DFT results

* Rh₆NbHf (P4/mmm, no. 123): TM DOS within ~0.4 eV of EF 0.726 states/eV per atom
* B2 CoAl (Pm-3m), Sc substituting for Al, 1 in 16: r2SCAN+SOC DOS within ~0.4 eV of EF 0.440 states/eV per atom
* Cu₄AuLa₂Si₃ (C222, no. 21), Al atom occupying a Si lattice site (Al_Si) (5-fold site), 1 in 9: r²SCAN DOS within ~0.4 eV of EF 0.417 states/eV per atom
* La₄SbP₂Se (P2/m, no. 10): r2SCAN+D4 DOS within ~0.4 eV of EF 0.303 states/eV per atom
* Al₈Cu₃Ru (Pm3̄m, no. 221), neutral Al vacancy defect (Vac_Al), 24-atom cell: r²SCAN DOS within ~0.4 eV of EF 0.401 states/eV per atom
* Zn₅FeSc₆ (C2/m, no. 12): vdW-DF3-opt1 DOS within ~0.4 eV of EF 0.702 states/eV per atom
* 211 MAX phase AlV₂C, Si atom occupying a C lattice site (Si_C), 1 in 8: GGA-PBEsol DOS within ~0.4 eV of EF 0.597 states/eV per atom
* A15 PtMo₃ (Pm3̄n, no. 223), Pb atom occupying a Pt lattice site (Pb_Pt), 1 in 8: HSE DOS within ~0.4 eV of EF 0.752 states/eV per atom